compound & symmetry & system & functional & remark & result \\
\hline
Ge(111), with one H on each top Ge atom & - & etch step Cl2(g) → Cl (on a further Ge) + Cl (on a further Ge), with the surface's Ge-Ge and Ge-Ge parted, and Ge-H formed (the first reaction of Cl2 near the Ge-Ge back bond of (*Ge)GeCl3; once the site has reacted with 2 HCl), 1.25 nm² cell & transition-state theory on r2SCAN+rVV10 & this method missed its lab check on barriers; another bond may react more easily & log10 of the reaction rate per free site in s⁻¹ from the gas phase at 1 Torr and 25 °C -2.7; log10 of the reaction rate per free site in s⁻¹ from the gas phase at 1 Torr and 250 °C -0.2; log10 of the reaction rate per free site in s⁻¹ from the gas phase at 1 Torr and 600 °C 1.3; common logarithm of the rate coefficient in s⁻¹ for crossing the barrier from the adsorbed state at 25 °C 2.3; common logarithm of the rate coefficient in s⁻¹ for crossing the barrier from the adsorbed state at 250 °C 6.8; common logarithm of the rate coefficient in s⁻¹ for crossing the barrier from the adsorbed state at 600 °C 9.2 \\
single adsorbed aluminum atom on (110)-oriented copper strained 3% in biaxial tension & - & - & transition-state theory on r2SCAN+rVV10 & not checked against measurements; the adatom is metastable, as it's lower once it enters or rearranges the surface; the prefactor is assumed, and may be tenfold off & surface exchange rate per path for the adatom at 25 °C 1.7e+09 s⁻¹; surface exchange rate per path for the adatom at 100 °C 7.6e+09 s⁻¹; surface exchange rate per path for the adatom at 250 °C 4.3e+10 s⁻¹; surface exchange rate per path for the adatom at 400 °C 1.1e+11 s⁻¹ \\
amorphous In-Zn mixed oxide with a molar In-to-Zn ratio of 5:1 & - & O atom (neighbours In at 2.10 Å (which has 6 O), In at 2.19 Å (6 O), In at 2.29 Å (6 O), In at 2.39 Å (6 O)), quenched structure 6, no defects, broadening of 1 eV, energy axis shifted so the ZnO peak matches experiment & LAK with a full core hole on r2SCAN geometries & not checked against measurements; a learned potential made the glass & σ$_{peak}$ (O K-edge absorption, 1st of 5 peaks) 1.02 Mb; peak absorption cross section at the oxygen K edge (2nd peak out of 5) 0.52 Mb; O K-edge XAS peak height (absolute cross section, 3rd of 5 peaks) 0.76 Mb; cross section at the 4th of 5 maxima in the O K-edge XANES 0.59 Mb; cross section at the 5th of 5 maxima in the O K-edge XANES 0.36 Mb \\
amorphous Ga$_{2}$O$_{3}$ & - & Ga atom (bonded to 5 O; 3.06 Å from the defect) at interstitial H (charge -1; as a hydroxyl; nearest metals Ga at 2.5 Å, Ga at 2.6 Å, Ga at 3.1 Å, Ga at 3.1 Å and Ga at 3.2 Å) & r2SCAN & not checked against measurements; a learned potential made the glass; metals trap two of the electrons; includes a lasting rearrangement of the glass; without the cell's charged background, about 0.2 eV higher per unit of positive charge; with the core hole its sign may differ & initial-state Ga 1s core-level shift (CLS) from the mean Ga binding energy in the defect-free film 0.16 eV; Ga 1s binding energy shift in the initial-state approximation, relative to the same atom without the defect -0.10 eV \\
subsurface H_i in Ru(10-10) & - & weakest-bound of 10 H_ads per cell (14.4 nm⁻²) taken to its lowest-energy site with depth between 2.15 and 4.3 Å, the rest remaining H_ads & rev-vdW-DF2 & - & frequency ν of the softest of the three localized H modes with the host held fixed 831 cm-1; ν$_{mid}$(H) (middle of 3 modes, fixed host) 949 cm-1; largest of the three hydrogen vibration frequencies in the rigid-lattice approximation 974 cm-1 \\
zinc monoxide (ZnO) & - & V$_{\mathrm{O}}$–S$_{\mathrm{O}}$ center, charge +1, spin 1/2, about Cs symmetry, nucleus: Zn with 3 O at 1.93 to 1.94 Å, 3.07 Å from the atom with the most spin, mean of 2 alike & PBEsol on HSE06 geometries & this charge is never the stable one; the isotropic part lacks core polarization & ⁶⁷Zn Fermi contact parameter a 72.5 MHz; axial component (A∥ − A$_{iso}$)/2 of the ⁶⁷Zn hyperfine tensor 5.57 MHz \\
acetic acid adsorbed on GaAs(100)-(2×2), ending in As dimers with one H each & - & coverage 0.78 per nm², intact & r2SCAN+rVV10 & - & deformation energy of the surface 0.02 eV; adsorbate deformation energy 0.03 eV; ΔE$_{int}$ of the deformed adsorbate and slab -0.62 eV; nonlocal dispersion contribution to the adsorption energy -0.22 eV \\
gas-phase oxidative addition Rh(EtCp) + H2O → RhH(EtCp)(OH) & - & - & r2SCAN-D4//ωB97X-D3(BJ) & the same calculation in ωB97M-V missed its lab check on transition metals' reaction enthalpies & Δ$_{r}$H(298 K) -165.0 kJ mol⁻¹ \\
aqueous oxidation of the Si-Si bond of SiH(OSiH3)2-SiH3 (a cluster model of silicon's native oxide) by H2O2 with F⁻ & - & 3 more explicit waters, c(etchant) = 1 mol/L, etchant preassembled, oxidation in multiple steps & ωB97M-V/C-PCM//B3LYP-D4 & this method missed its lab check & ΔG(separated reactants → reactant complex) at 25 °C 38.4 kJ mol⁻¹; relative Gibbs energy of TS1 (Si-O bond forming and H transfer, 25 °C, separated reactants taken as zero) 40.1 kJ mol⁻¹; Gibbs energy of the addition intermediate at 25 °C measured from the isolated reactants 36.8 kJ mol⁻¹; relative free energy ΔG of transition state 2 (Si–O formation with rupture of Si–Si and O–O) at 25 °C with the separated reactants taken as zero 70.1 kJ mol⁻¹; Gibbs free energy change from the separated reactants to the product complex at 25 °C -511.4 kJ mol⁻¹ \\
moly disilicide (MoSi$_{2}$) & #139 & Zr$_{\mathrm{Mo}}$ & r2SCAN & - & net Bader charge of zirconium 1.17 e; Zr site moment, m(Zr) 0 Bohr magnetons; shortest Zr-Si interatomic distance 2.64 Å; shortest Zr-Mo interatomic distance 3.23 Å \\
SiH$_{2}$Cl$_{2}$* → SiHCl$_{2}$* + H* on Mo-precovered, Si-terminated Mo$_{3}$Si(110) (17.7 Mo/nm²) & - & surface cell area 1.35 nm² & optB88-vdW//rev-vdW-DF2 & not checked against measurements; an adsorbed state may be short-lived; it may split as it lands & reaction energy with each species adsorbed separately -2.46 eV \\
InGaZnO4 & P2/m & Sn on Ga's site next to Zn on Ga's site, Ga and Zn ordered in rows, charge +1, spin 1/2, about C1 symmetry, nucleus: In with 6 O at 2.15 to 2.23 Å, 4.64 Å from the atom with the most spin & DD-PBE0 on HSE06 geometries & - & ¹¹⁵In nuclear quadrupole coupling constant 186 MHz; net unpaired spin inside the atomic Voronoi polyhedron 0.000 electrons \\
pre-reaction complex of the gas-phase ligand exchange WOF$_{4}$ + SiH(CH$_{3}$)$_{3}$ → WH(O)F$_{3}$ + SiF(CH$_{3}$)$_{3}$ & - & spin multiplicity 1 & ωB97M-V//ωB97X-D3(BJ) & not checked against measurements & enthalpy relative to the separated reactants at 298 K -38.1 kJ mol⁻¹ \\
hydroxylated (-111) surface of monoclinic HfO$_{2}$ with 2.3 terminal OH/nm² and 2.3 bridging OH/nm² & - & band of the torsion of OH bonded to Hf (mixed with the motion of the slab's own bonds; one mode per cell) at the reacting site before the step O-H* + RuCp2 → O-Ru(C5H5)* + CpH, cell area 1.3 nm² & r2SCAN+rVV10 & such values missed their lab check in r2SCAN+rVV10; less sure, as it couples to atoms that were held & harmonic frequency ω 546 cm-1 \\
interstitial O near SiO$_{2}$ on Si-strained Si$_{0.5}$Ge$_{0.5}$(001) & - & within amorphous SiO$_{2}$, 2.4 Å off interface 1, attached to 2 Si in charge state q = 0, to 2 Si in charge state q = -2 & HSE06 & one site in one model; one charge is only metastable; includes a wider rearrangement of the stack; the defect moves or rebonds away from this site; not converged with the cell's size; its depth differs with its charge; this method missed its lab check; includes rebonding & mass-weighted displacement ΔQ between charge states 0 and -2 16.8 amu^½ Å \\
the aqueous cleavage of the Si-O bond of Si(OH)F2-OH by HF with HCl & - & 3 further explicit waters, etchant at 1 mol/L, its parts already together, associative path & PBE0-D3(BJ)/SMD//B3LYP-D4 & this method missed its lab check; the change with temperature is unreliable & log10(k$_{Eyring}$/s⁻¹) per bond at 80 °C with 1 mol/L pre-associated etchant 5.1 \\
aluminium nitride (AlN) & - & V$_{\mathrm{Al}}$–S$_{\mathrm{N}}$ center, charge 0, spin 1, about Cs symmetry, nucleus: Al with 4 N at 1.88 to 1.89 Å, 1.89 Å from the atom with the most spin, mean of 2 alike & HSE06 & - & e²qQ/h of ²⁷Al 4.35 MHz; quadrupole asymmetry parameter 0.23; net unpaired spin inside the atomic Voronoi polyhedron 0.003 electrons; s-orbital spin population in the atom's PAW sphere -0.003 electrons; site-projected net spin of p character (PAW sphere) -0.004 electrons; integrated d spin density inside the atomic PAW sphere 0.004 electrons \\
reactant complex of the gas-phase abstraction Ir(EtCp)(CO)2 + CH3 → Ir(cyclo[C(CH2CH2)CHCHCHCH])(CO)2 + CH4 & - & S = 1/2 & PW6B95-D3(BJ)//ωB97X-D3(BJ) & not checked against measurements & enthalpy relative to the separated reactants at 298 K -6.0 kJ mol⁻¹ \\
In_Si close to the interface of the a-SiO$_{2}$/a-InGaZnO$_{4}$ heterostructure, model no. 2 & - & 0.3 Å into the amorphous SiO2 from interface 1, at a site bonded to 4 O, Fermi level at the VBM of amorphous InGaZnO4, against tetragonal In and Si & HSE06 & one site in one model; a hybrid's energy for a metal is a doubtful reference; not checked against measurements & ΔH$_{f}$ (q = 0) 6.48 eV; ΔH$_{f}$ (q = -1) 7.27 eV \\
interstitial C near SiO$_{2}$ on the (0001)/(000-1) faces of 4H-SiC, model 3 & - & 3.6 Å into the 4H-SiC from interface 2, the C face, (000-1), of 4H-SiC against SiO2, bonded to 1 C + 3 Si at charge +2, bonded to 1 C + 3 Si at charge -2 & HSE06 & one site in one model; includes a wider rearrangement of the stack; its depth differs with its charge; this method missed its lab check & U_eff = E(q+1) + E(q−1) − 2E(q) at q = 0 0.13 eV \\
α-quartz silicon(IV) oxide & #154 & Li$_{\mathrm{i}}$–Mg$_{\mathrm{Si}}$ center, minimum-energy configuration at every charge state & HSEsol & the spin is unsure; the supercell may bias an open shell's anisotropy; not checked against measurements & lowest of the three principal elastic dipole components, charge +1, Fermi level pinned to the VBM (positive = lattice dilation) 0.3 eV; middle eigenvalue of the elastic dipole tensor, charge state +1, E$_{F}$ at the valence band maximum (positive for lattice expansion) 2.7 eV; largest principal elastic dipole component, q = +1, Fermi level referenced to and set at the VBM (positive sign for lattice dilation) 8.3 eV \\
oxygen interstitial close to the amorphous Al$_{2}$O$_{3}$/amorphous InGaZn$_{4}$O$_{7}$ interface & - & 0.7 Å into the amorphous Al2O3 from interface 1, bonded to 1 Al + 3 Zn at charge +1, bonded to 1 Al + 1 Ga + 1 Zn at charge -2 & HSE06 & one site in one model; a metastable level; the defect moves or rebonds away from this site; not converged with the cell's size; its depth differs with its charge; this method missed its lab check & (+1/-1) charge transition level above the a-InGaZn$_{4}$O$_{7}$ VBM 1.23 eV \\
gas-phase silyl group transfer between W(CH$_{3}$)$_{6}$ and Si$_{2}$H$_{6}$ producing W(SiH$_{3}$)(CH$_{3}$)$_{5}$ and SiH$_{3}$CH$_{3}$ & - & - & PW6B95-D3(BJ)//ωB97X-D3(BJ) & not checked against measurements & Δ$_{r}$H(298 K) -59.9 kJ mol⁻¹ \\
6-fold site of α-AlF$_{3}$(01-12) & - & reaction Al(SCH3)* + F* + CH3SH(g) → Al(SCH3)2* + HF(g) at a top Al atom (originally bonded to 6 F), 1.92 nm² surface cell & rev-vdW-DF2//r2SCAN+rVV10 & not checked against measurements & ΔE$_{uptake}$ of the ligand 0.70 eV \\
perovskite SrZrO$_{3}$:C (1 C_Zr per 8 f.u.) & - & no residual stress, S.G. P1, a ≤ b ≤ c in the pseudocubic frame & PBEsol & the same calculation in r2SCAN+rVV10 missed its lab check & soft TO mode frequency for E ∥ a 206 cm-1; ω$_{soft}$ (E ∥ b) 143 cm-1; wavenumber of the soft transverse optical phonon polarised along c 53 cm-1; fraction of the a-axis ionic permittivity due to the soft mode 0.14; fractional soft-mode contribution to ε$_{ion}$ along b 0.11; soft-mode fraction of the ionic dielectric constant along c 0.08 \\
gallium mononitride (GaN) & - & V$_{\mathrm{Ga}}$–Sn$_{\mathrm{Ga}}$ center, charge +1, spin 3/2, about Cs symmetry, nucleus: Sn with 4 N at 1.99 to 2.08 Å, part of the defect, 4.67 Å from the atom with the most spin & HSE06 & the ground state is unsure & net unpaired spin inside the atomic Voronoi polyhedron -0.002 electrons; s-orbital spin population in the atom's PAW sphere -0.001 electrons; site-projected net spin of p character (PAW sphere) -0.001 electrons; integrated d spin density inside the atomic PAW sphere 0.001 electrons; f-orbital spin population in the atom's PAW sphere 0.001 electrons \\
rearranged form of bare monoclinic ZrO2(001), after adsorbing 2.8 HF per nm² & - & removal of one surface atom as H2O(g), 1.07 nm² cell & RPBE//r2SCAN+rVV10 & not checked against measurements; a rebuilt layer, which a real surface needn't reach; an upper bound & energy of removal at the most favourable site found, using surface ligands where any are needed 1.13 eV \\
reaction Si2Cl6* → 2 SiCl3* on Co/Si-terminated CoSi(100) precovered with 2.6 acac per nm² & - & 1.56 nm² cell, acac: acetylacetonate & harmonic transition-state theory on RPBE//rev-vdW-DF2 & a lower path, on which other bonds change too, may exist; may be too fast, as any rise to the separated fragments isn't counted; the reactant is unbound in this method, so this means little & log₁₀ of the forward rate constant k$_{f}$ (s⁻¹) at 200 °C -29.1; log₁₀ of the forward rate constant k$_{f}$ (s⁻¹) at 300 °C -22.0; log₁₀ of the forward rate constant k$_{f}$ (s⁻¹) at 400 °C -17.0 \\
a-HfO$_{2}$/a-SiO$_{2}$ between TiN(001) electrodes with 1.7 extra O atoms per nm² & - & O atom (bonded to 3 Hf at 2.07 to 2.45 Å and 1 Ti at 2.10 Å; 3.3 Å from the defect's centre; 2.0 Å into the amorphous HfO2 from the electrode's outer plane) at interstitial H (4.0 Å into the amorphous HfO2 from the electrode's outer plane) in a stack & PBEsol ΔSCF on r2SCAN geometries & atoms' shifts narrowly missed their lab check; one small model of the interface; the stack has a lower, rebuilt form; includes a wider rearrangement of the stack & O 1s core-level shift (CLS) referenced to the same atom in the defect-free cell -0.32 eV; initial-state component of the O 1s CLS vs. the same atom in the defect-free cell -0.28 eV; final-state (screening) contribution to the O 1s binding energy shift relative to the same atom in the defect-free structure -0.04 eV \\
In-Ga-Zn oxide (amorphous, 2:3:1 metal atomic ratio) & - & O atom (neighbours Ga at 1.81 Å (which has 4 O), Ga at 1.92 Å (5 O), In at 2.12 Å (6 O)), quenched structure 1, no defects, broadening of 1 eV, energy axis shifted so the ZnO peak matches experiment & LAK with a full core hole on r2SCAN geometries & not checked against measurements; a learned potential made the glass & σ$_{peak}$ (O K-edge absorption, 1st of 4 peaks) 0.88 Mb; peak absorption cross section at the oxygen K edge (2nd peak out of 4) 0.94 Mb; O K-edge XAS peak height (absolute cross section, 3rd of 4 peaks) 0.36 Mb; cross section at the 4th of 4 maxima in the O K-edge XANES 0.35 Mb \\
amorphous In-Ga oxide (In:Ga = 1:2) & - & 108 O atoms, defect-free, quenched sample 8 & r2SCAN with semicore states & such values missed their lab check; a learned potential made the glass & average absolute nuclear quadrupole coupling constant C_Q of ¹⁷O across all sites 4.81 MHz; ⟨abs(C_Q)⟩ of ¹⁷O over the 3 sites with 2 metal–O bonds each 4.72 MHz; ⟨abs(C_Q)⟩ of ¹⁷O over the 87 sites with 3 metal–O bonds each 5.21 MHz; ⟨abs(C_Q)⟩ of ¹⁷O over the 18 sites with 4 metal–O bonds each 2.94 MHz \\
one Sc atom on free-standing monolayer 1H-WS2 with a vacancy of one W and all its six S neighbours & - & - & HSE06+rVV10 on r2SCAN+rVV10 geometries & the same calculation in r2SCAN+rVV10 missed its lab check; the empty opening is metastable & adsorption energy at the most stable site, relative to the isolated atom (positive = bound) 7.52 eV; saddle-point energy for passing through, measured from the free-atom limit -7.49 eV; energy at the most stable site relative to an adatom on the pristine sheet -6.09 eV; ΔE$_{TS}$ for passing through the sheet (ref. adatom on pristine sheet) -6.06 eV \\